Compound; Symmetry; Case; Method; Volume [Å³/atom]
YSH; P6_3/mmc, #194; -2% biaxial strain in the (11-20) plane; SCAN+rVV10; 14.6